Simulation summary

When a pair of oxygen interstitials in CuAl2 in I4/mcm (structure: θ phase, supercell: 96 sites, pair distance: 2.59 Å, shared host neighbors: 2, Al neighbors of each O: 4) is calculated with r²SCAN (remark: leaves out electrons at density maxima between the atoms), the O Bader charge is -1.80 e. We ran ωB97M-V/C-PCM//B3LYP-D4 on the aqueous cleavage of the Si-O bond of Si(OPO(OH)2)(OSiH3)2-OSiH3 (a cluster model of SiO2) by F⁻ (plus 3 explicit H2O, etchant conc. 1 M, proceeding associatively) (remark: this method missed its lab check; the change with temperature is unreliable) and found that its log10 of the reaction rate per bond in 1/s from the Eyring equation at 80 °C with 1 M etchant is 10.1. We ran CCSD(T)//ωB97X-D3(BJ) on the gas-phase dissociative ionization e⁻ + SiMe3I → SiMe2I⁺ + CH3 + 2 e⁻ (remark: not checked against measurements) and found that its Eth (thermochemical, 0 K) is 10.52 eV. We ran RPBE on C on the Si site at the coincidence interface between tetragonal WSi2(110) and Ti-terminated TiN(111) (0.71 nm² of interface per solute atom, surface cell ratio 4:9, relative rotation 0.2°, residual TiN strain 1.2% / 0.4%) (remark: the same calculation in r2SCAN missed its lab check; an idealized interface, with no sites tried inside the TiN; the conductor would break within itself first) and found that its ΔW_sep per solute atom (Rice-Wang), solute on the TiN fracture surface, negative for embrittlement is -0.61 eV. We ran transition-state theory on HSE06-D3(BJ)//r2SCAN+rVV10 on the reaction PH3(g) → PH2* + H* (dissociative adsorption; PH2 goes to the Ge atom and H to the P atom) at the two atoms of one dimer (bare Ge and bare P) on clean Ge(001)-(2×1) (surface supercell of 2.56 nm²) (remark: r2SCAN+rVV10 missed its lab check on barriers; its electronic state is in doubt; the adsorbed state is at another site) and found that its log10(k/s⁻¹) from the adsorbed state at 300 °C is 3.3, its log10(k/s⁻¹) from the adsorbed state at 400 °C is 4.7 and its log10(k/s⁻¹) from the adsorbed state at 500 °C is 5.7. We ran harmonic transition-state theory on RPBE//rev-vdW-DF2 on decomposition of adsorbed CHNC to adsorbed CH and adsorbed CN on the Ni(111) surface and found that its log10 of the forward rate constant in s⁻¹ at 200 °C is 9.5, its log10 of the forward rate constant in s⁻¹ at 300 °C is 10.2, its log10 of the forward rate constant in s⁻¹ at 400 °C is 10.7 and its log10 of the reverse reaction rate per site in s⁻¹ at unit coverages and 300 °C is 3.9. When the gas-phase dissociation SiBr3⁺ → SiBr2 + Br⁺ is calculated with ωB97M-V//ωB97X-D3(BJ) (remark: not checked against measurements), the ΔE of dissociation at 0 K is 6.17 eV. When the reaction O-[C4H12NSi]* + MoOF4 → O-MoOF3* + [C4H12NSi]F at a full inhibitor layer of bis(dimethylamino)dimethylsilane (bound by SiMe2(NMe2)2 + H* → SiC4H12N* + C2H7N; 2.1 per nm²) on amorphous SiO2 with 4.1 OH/nm² (at a gas pressure of 10 Pa, in a 1.45 nm² simulation cell) is calculated with transition-state theory on rev-vdW-DF2//r2SCAN+rVV10 (remark: not checked against measurements; one patch of a glass that a learned potential made; the slab has a lower form; with estimated vibrations), the log10 of the forward rate constant from the adsorbed state (s⁻¹) at 400 °C is -2.6. We ran r2SCAN molecular dynamics on one impact of a neutral 25 eV H atom on pristine Si(100) in the p(2×2) asymmetric-dimer structure (normally incident on a substrate at 0 K, aimed 0.1 Å off the outermost silicon atom, along a line 0.10 Å from top-layer silicon and 1.82 Å from silicon 1.4 Å beneath the top) (remark: not checked against measurements; the pseudopotentials make the closest collision's repulsion too low; one trajectory, not a mean) and found that its kinetic energy of the reflected hydrogen atom is 21.42 eV, its kinetic energy of reflected hydrogen normalised to its impact energy (E/E0) is 85.7 %, its angle of reflection θr of H relative to the normal is 19 ° and its scattering angle θ of reflected hydrogen (from the direction of incidence) is 161 °. When an Al self-interstitial (Al_{i}) in Al3Ta in I4/mmm (D0₂₂ phase) is calculated with r²SCAN (remark: this method missed its lab check on diffusion in compounds), the Em in the basal plane is 1.21 eV, the sum of defect formation energy and basal-plane migration barrier, stoichiometric crystal at 300 °C is 5.33 eV, the migration barrier along c is 1.78 eV and the c-axis diffusion activation energy Q, E_f + Em, stoichiometric composition at 300 °C is 5.90 eV. We ran r2SCAN+rVV10 on one CO molecule in amorphous SiO2 with one OH group to six Si (modelled as Si36O75H6) (at one cell's lowest site, centred 2.81 Å from the nearest atom of the undisturbed glass, closest contact C to H 2.15 Å, at rest) (remark: the glass is a bond-switching model) and found that its rigid-host harmonic ω_max of the guest is 2210 cm⁻¹, its 2nd highest guest harmonic frequency in the frozen-host approximation is 180 cm⁻¹, its 3rd highest harmonic vibrational wavenumber of the guest in the rigid glass is 180 cm⁻¹, its harmonic wavenumber ν̃ of the 4th highest guest mode in a rigid glass matrix is 140 cm⁻¹, its harmonic wavenumber ν̃ of the 5th highest guest mode in a rigid glass matrix is 90 cm⁻¹ and its harmonic wavenumber ν̃ of the 6th highest guest mode in a rigid glass matrix is 70 cm⁻¹. When the N interstitial (N_{i}) in c-In2O3 (q = +3, point group C2) is calculated with RPBE at r2SCAN's lattice, the average distance between the defect N atom and 2 neighboring O atoms is 1.282 Å. When H_i near the Al2O3/4H-SiC(0001) interface (1.2 Å into the amorphous Al2O3 from interface 1, the Si face, (0001), of 4H-SiC against Al2O3, bonded to 1 O at charge +1, bonded to 2 Al at charge -1) is calculated with HSE06 (remark: one site in one model; the glass itself may hold the carrier; includes a wider rearrangement of the stack; its depth differs with its charge; this method missed its lab check; includes rebonding), the offset ΔQ of the potential energy minima in the configuration coordinate diagram, +1/-1 is 12.6 amu^½ Å. When MoO2Br2(ads) → MoO2Br(ads) + Br(ads) on Mo(110) at an O precoverage of 6.2 nm⁻² (A = 1.12 nm²) is calculated with optB88-vdW//rev-vdW-DF2 (remark: the same calculation in rev-vdW-DF2 missed its lab check on clean surfaces' barriers; the layer rearranges into a higher form than its reference, and a lower one may exist), the transition-state energy relative to the gas-phase reactant is -3.71 eV and the transition-state destabilization relative to the clean surface, both energies referenced to the gas (positive = less stable) is 1.41 eV. We ran r²SCAN on an O atom (bonded to 1 In, 1 Ga and 2 Zn at 1.88 to 2.17 Å) in amorphous InGaZnO4 of low density (5.53 g/cm³) (defect-free, quenched sample 6) (remark: such values missed their lab check; a learned potential made the glass) and found that its nuclear quadrupole coupling constant C_Q of ¹⁷O is 1.42 MHz and its EFG tensor asymmetry is 0.23. When the Si–Cl cleavage step in the wet etching of SiO2 containing residual Cl by aqueous HF2⁻ (cluster model Si(OSiH3)(OH)2-Cl) (plus 3 explicit H2O, etchant conc. 1 M, proceeding associatively) is calculated with ωB97M-V/SMD//B3LYP-D4 (remark: this method missed its lab check), the free energy of the pre-reaction complex with respect to the isolated reactants at 25 °C is 3.7 kJ/mol, the first transition-state free energy referenced to the reactants at infinite separation (silicon–fluorine bond formation, 25 °C) is 25.5 kJ/mol, the G(adduct intermediate) − G(separated reactants) at 25 °C is -3.1 kJ/mol, the Gibbs free energy of TS2 (Si–Cl bond cleavage) relative to the separated reactants at 25 °C is 0.7 kJ/mol and the relative Gibbs energy of the post-reaction complex (25 °C, separated reactants as zero) is -52.9 kJ/mol.